Within r2SCAN+rVV10, polar orthorhombic (Pca21) ZrO2 with La on 3.12% of the cation sites, Sc on 3.12% of the cation sites and compensating vacancies on 1.56% of the O sites (stress-free, one quasi-random Zr30LaScO63 cell, single domain, axis 1 the long one and 3 along the polarization as counted from fluorite) (remark: not checked against measurements) is found to have an elastic modulus C44 of 84 GPa, an elastic modulus C55 of 82 GPa and an elastic modulus C66 of 113 GPa.
Within r2SCAN+rVV10, ZrO2 (polar orthorhombic Pca2₁) doped with Zn on 3.12% of the cation sublattice and charge-balanced by vacancies on 1.56% of O sites ((001) film with ε_xx = ε_yy = +2% in the film plane, one quasirandom Zr31ZnO63 supercell, monodomain, index 1 for the long axis, index 3 for the polarization direction relative to fluorite) (remark: not checked against measurements) is found to have an elastic modulus C44 of 74 GPa, an elastic modulus C55 of 62 GPa and an elastic modulus C66 of 91 GPa.